[DFT (r2SCAN)] V3Mo3Si2 (space group R32, rhombohedral): mass density = 7.58 g/cc, formation energy with respect to competing phases = -23 meV/atom, cohesion energy = 5.53 eV/atom, density of states at the Fermi energy = 0.38 per eV per atom
[DFT (r2SCAN)] Zr5CoSb3 (space group P6_3/mcm, hexagonal): mass density = 7.85 g/cc, formation energy with respect to competing phases = 17 meV/atom, cohesion energy = 5.27 eV/atom, density of states at the Fermi energy = 0.53 per eV per atom
[DFT (r2SCAN)] ruthenium(VI) oxide (space group P6_322, hexagonal): mass density = 5.91 g/cc, formation energy with respect to competing phases = 79 meV/atom, cohesion energy = 4.53 eV/atom, density of states at the Fermi energy = 0.33 per eV per atom
[DFT (r2SCAN)] W17O47 (space group P2/m, monoclinic): mass density = 7.49 g/cc, formation energy with respect to competing phases = -2 meV/atom, cohesion energy = 6.51 eV/atom, density of states at the Fermi energy = 0.17 per eV per atom
[r2SCAN+U] Cs4V2O7 (space group C2/m, monoclinic): mass density = 4.36 g/cc, formation energy with respect to competing phases = -14 meV/atom
[r2SCAN+rVV10] Cs2Te3 (space group Cmc21): mass density = 4.83 g/cc, formation energy with respect to competing phases = -15 meV/atom, cohesion energy = 2.74 eV/atom
[DFT (r2SCAN)] Ca2LaAgF8 (space group P4/mmm, tetragonal): mass density = 4.53 g/cc, formation energy with respect to competing phases = 39 meV/atom, cohesion energy = 5.28 eV/atom
[DFT (r2SCAN)] SrAg3 (space group Pnma, orthorhombic): mass density = 7.25 g/cc, formation energy with respect to competing phases = 30 meV/atom, cohesion energy = 2.80 eV/atom, density of states at the Fermi energy = 0.32 per eV per atom
[DFT (r2SCAN)] Li7NbO6 (space group P1, triclinic): mass density = 3.16 g/cc, formation energy with respect to competing phases = 20 meV/atom, cohesion energy = 4.81 eV/atom
[DFT (r2SCAN)] AgMoO2(AsO4) (space group P2_12_12_1, orthorhombic): mass density = 5.05 g/cc, formation energy with respect to competing phases = 0 meV/atom, cohesion energy = 4.62 eV/atom
[DFT (r2SCAN)] LaCo5Ge3 (space group Cmcm, orthorhombic): mass density = 7.95 g/cc, formation energy with respect to competing phases = 46 meV/atom, cohesion energy = 4.63 eV/atom, density of states at the Fermi energy = 0.37 per eV per atom
[r2SCAN+U+rVV10] VMo2O6 (space group P4_2/mnm, tetragonal): mass density = 5.74 g/cc, formation energy with respect to competing phases = 13 meV/atom, density of states at the Fermi energy = 0.20 per eV per atom
[DFT (r2SCAN)] zinc monoxide (space group F-43m, cubic): mass density = 5.73 g/cc, formation energy with respect to competing phases = 9 meV/atom, cohesion energy = 3.78 eV/atom; vs measured: ZnO (P63mc): density = 5.67 g/cm³ (298 K), cohesive energy = 174 kcal/mol
[r2SCAN+rVV10] SrLa3Te4 (space group Cmmm, orthorhombic): mass density = 6.12 g/cc, formation energy with respect to competing phases = 26 meV/atom, cohesion energy = 4.92 eV/atom, density of states at the Fermi energy = 0.56 per eV per atom
[DFT (r2SCAN)] Al2Si2O7 (space group C2/c, monoclinic): mass density = 3.19 g/cc, formation energy with respect to competing phases = 8 meV/atom, cohesion energy = 6.44 eV/atom; vs measured: Al2Si2O7 (metakaolinite): density = 2.6 g/cm³ (298 K)
[r2SCAN+rVV10] BaZnPb (space group P6_3/mmc, hexagonal): mass density = 7.04 g/cc, formation energy with respect to competing phases = 28 meV/atom, cohesion energy = 2.88 eV/atom, density of states at the Fermi energy = 0.14 per eV per atom
[r2SCAN+rVV10] Ag2PbCdTe3S (space group Cm, monoclinic): mass density = 6.26 g/cc, formation energy with respect to competing phases = 157 meV/atom, cohesion energy = 2.86 eV/atom, density of states at the Fermi energy = 0.12 per eV per atom
[DFT (r2SCAN)] SrRh3Si2 (space group Imma): mass density = 7.61 g/cc, formation energy with respect to competing phases = -66 meV/atom, cohesion energy = 5.53 eV/atom, density of states at the Fermi energy = 0.34 per eV per atom
[DFT (r2SCAN)] MgPd6Ga (space group Cmmm, orthorhombic): mass density = 10.16 g/cc, formation energy with respect to competing phases = 29 meV/atom, cohesion energy = 4.11 eV/atom, density of states at the Fermi energy = 0.56 per eV per atom
[DFT (r2SCAN)] Zr5S7 (space group P-1, triclinic): mass density = 4.71 g/cc, formation energy with respect to competing phases = 30 meV/atom, cohesion energy = 5.93 eV/atom, density of states at the Fermi energy = 0.19 per eV per atom
[r2SCAN+rVV10] silver antimony diselenide (space group R-3m, rhombohedral): mass density = 6.87 g/cc, formation energy with respect to competing phases = 11 meV/atom, cohesion energy = 3.06 eV/atom, density of states at the Fermi energy = 0.01 per eV per atom; vs measured: density = 6.6 g/cm³ (rhombohedral)
[r2SCAN+U] Lu2MnTiO6 (space group P2_1/c, monoclinic): mass density = 7.99 g/cc, formation energy with respect to competing phases = 16 meV/atom
[DFT (r2SCAN)] ZnIn (space group Cmcm): mass density = 7.20 g/cc, formation energy with respect to competing phases = 49 meV/atom, cohesion energy = 1.90 eV/atom, density of states at the Fermi energy = 0.31 per eV per atom
[r2SCAN+rVV10] AgZn2InTe4 (space group I-42m): mass density = 5.83 g/cc, formation energy with respect to competing phases = 10 meV/atom, cohesion energy = 2.80 eV/atom
[DFT (r2SCAN)] Sc6Se2S (space group P2_1/c, monoclinic): mass density = 4.06 g/cc, formation energy with respect to competing phases = 64 meV/atom, cohesion energy = 4.82 eV/atom, density of states at the Fermi energy = 0.69 per eV per atom
[r2SCAN+rVV10] GeAsS (space group P-1, triclinic): mass density = 4.11 g/cc, formation energy with respect to competing phases = 80 meV/atom, cohesion energy = 3.57 eV/atom
[DFT-PBEsol] RuBe4 (space group Cmcm, orthorhombic): mass density = 5.06 g/cc, formation energy with respect to competing phases = 50 meV/atom, density of states at the Fermi energy = 0.29 per eV per atom
[DFT (r2SCAN)] Y2Ti2O5S2 (space group I4/mmm): mass density = 4.25 g/cc, formation energy with respect to competing phases = -35 meV/atom, cohesion energy = 6.62 eV/atom
[r2SCAN+rVV10] tetradymite-type Sb2Te2Se: mass density = 6.15 g/cc, formation energy with respect to competing phases = -11 meV/atom, cohesion energy = 2.84 eV/atom
[r2SCAN+rVV10] Sc2NH (space group P3m1, trigonal): mass density = 3.61 g/cc, formation energy with respect to competing phases = 59 meV/atom, cohesion energy = 5.26 eV/atom, density of states at the Fermi energy = 0.42 per eV per atom
[DFT (r2SCAN)] ZnGaON (space group Pmc21): mass density = 5.86 g/cc, formation energy with respect to competing phases = 76 meV/atom, cohesion energy = 4.06 eV/atom
[DFT (r2SCAN)] KSmS2 (space group R-3m, rhombohedral): mass density = 3.89 g/cc, formation energy with respect to competing phases = -189 meV/atom